Q: What does GGA-PBEsol give for tetragonal Mn₃NiAs [P4/mmm] (remark: not the ground state)?
A: The theoretical VBM–CBM gap is 0.00 eV.